Computed values

* CoGaMn (1 1 0) (#107), 6.3 Å film: HSEsol density of states within about 0.2 eV of the Fermi level 0.191 states/eV per atom, spin polarisation near the Fermi level 18.53 %, largest spin moment on one atom 3.947 μB
* Mo7Nb9 (#221), Sn substituting for Nb (Sn_Nb) (next to 7 Mo and 1 Nb), 1 in 18: r2SCAN density of states within about 0.4 eV of the Fermi level 0.754 states/eV per atom
* W3Pt (Pm-3n): PBEsol volume 15.5 Å³ per atom
* AlCu2Ti (#225), Ge substituting for Ti (Ge_Ti), 1 in 8: HSE06 substitution energy 1.60 eV
* FePt5 (1 0 1) (#123), 8.0 Å film: TM work function 5.25 eV
* CoPd3Ni4 (C2/m), Zn substituting for Co, 1 in 4: PBEsol substitution energy -0.89 eV
* BaInBi (P3m1): r2SCAN hole mass (harmonic mean over directions) 0.213 m_e
* Pd3Ti (#139), Cu substituting for Pd (Cu_Pd) (site 2 of 2), 1 in 24: r2SCAN+rVV10 density of states within about 0.4 eV of the Fermi level 0.518 states/eV per atom
* Ir6LaSn4 (#187): HSE06 density of states within about 0.4 eV of the Fermi level 0.323 states/eV per atom
* CoPt3 (#187), Fe substituting for Co (Fe_Co), 1 in 9: HSE12s density of states within about 0.4 eV of the Fermi level 0.538 states/eV per atom, spin polarisation near the Fermi level -17.64 %, net spin moment of the cell 29.02 μB, largest spin moment on one atom 3.866 μB
* Cu2H3KO10S2 (#12), neutral Cu-site vacancy (V_Cu), 36-atom cell: HISS calculated widest gap near the Fermi level 2.982 eV, calculated gap between filled and empty levels 1.820 eV, net spin moment of the cell 1 μB, largest spin moment on one atom 0.818 μB
* AcCsSSe (11-20) (#160), 6.7 Å film: TASK ionization energy 3.77 eV
* V6Pd3Ni2Ag (C2/m): r2SCAN calculated band gap 0.00 eV
* Br3PbTl (#63): HSE06 calculated smallest direct gap 3.414 eV
* Ca2Pd3Si (#166): PBEsol density of states within about 0.4 eV of the Fermi level 0.371 states/eV per atom
* C3Nb4V2 (#157): r2SCAN+rVV10 density of states within about 0.2 eV of the Fermi level 0.405 states/eV per atom
* C2Nb3Ti3 (#25): LDA density of states within about 0.4 eV of the Fermi level 0.752 states/eV per atom
* CaS4Sr3 (1 1 0) (#123), 14.7 Å film: r2SCAN ionization energy 4.79 eV
* AgCu4Pt (#12): r2SCAN mean distance from Cu to its 12 nearest neighbours 2.650 Å, mean distance from Ag to its 12 nearest neighbours 2.680 Å
* SeTe7V3W (#8), neutral O interstitial defect (O_i), 36-atom cell: r2SCAN+rVV10 density of states within about 0.4 eV of the Fermi level 0.358 states/eV per atom, spin polarisation near the Fermi level 28.31 %, net spin moment of the cell 8.677 μB, largest spin moment on one atom 1.278 μB
* Ag4Al3Ca2Zn (#115), neutral O interstitial defect (O_i), 30-atom cell: r2SCAN density of states within about 0.4 eV of the Fermi level 0.416 states/eV per atom
* Cl2KRb (1 1 0) (#225), 10.8 Å film: PBEsol calculated band gap 4.32 eV
* NaIn2I3 (Immm): HSE06 lattice constant a 4.774 Å, lattice constant b 6.904 Å, lattice constant c 14.77 Å, density 4.321 g/cm³, mean distance to the nearest neighbour 3.346 Å, shortest distance between two atoms 3.255 Å
* Ni5Sc4Sr (1 1 0) (#123), 6.8 Å film: WC density of states within about 0.2 eV of the Fermi level 0.635 states/eV per atom
* Sc6Ag5Cu (Immm), neutral Ag vacancy (next to 6 Ag and 8 Sc), 24-atom cell, from the pure elements: vdW-DF (remark: doubtful: it includes the strain energy of another functional's geometry) formation energy 1.35 eV
* Ge2HfNi (#31): PBEsol formation energy -0.43 eV per atom
* AlFe3Ge (#166): r2SCAN magnetic moment 1.35 μB per atom
* AgCuSb (#129), Pb substituting for Sb (Pb_Sb), 1 in 8: PET-MAD-S 1.6 (machine-learned potential) substitution energy 0.24 eV
* CaIn2S2Te2 (#5): HSE06 (remark: doubtful: the cell and its end members may not have kept one structure) energy of mixing from CaIn2Te4 and CaIn2S4 in the I422 structure 31.39 meV/atom
* Ge3Pt5Si2Ti5 (#160), Au substituting for Pt (Au_Pt) (site 2 of 5), 6.67% Au: r2SCANh calculated gap between filled and empty levels 0.000 eV
* Ga4Ir2Rh (#139), Ru substituting for Rh (Ru_Rh), 1 in 4: BEEF-vdW density of states within about 0.4 eV of the Fermi level 0.428 states/eV per atom
* BiInMgSn (#99): MGGAC density of states within about 0.2 eV of the Fermi level 0.447 states/eV per atom